a collision-limit estimate on ωB97M(2)//PBE0-D3(BJ) gives the gas-phase reaction Ge(MeCp)2 → Ge(MeCp) + MeCp (remark: not checked against measurements) a maximum possible log10 k∞ at 200 °C, k∞ in s⁻¹ of -10.2, a maximum possible log10 k∞ at 300 °C, k∞ in s⁻¹ of -4.9 and a maximum possible log10 k∞ at 400 °C, k∞ in s⁻¹ of -1.1. a collision-limit estimate on PBE0-D3(BJ) predicts that the gas-phase reaction Ga(vinyl)3 → Ga(vinyl)2 + vinyl (remark: not checked against measurements) has a maximum possible log10 k∞ at 200 °C, k∞ in s⁻¹ of -18.6, a maximum possible log10 k∞ at 300 °C, k∞ in s⁻¹ of -12.0 and a maximum possible log10 k∞ at 400 °C, k∞ in s⁻¹ of -7.3.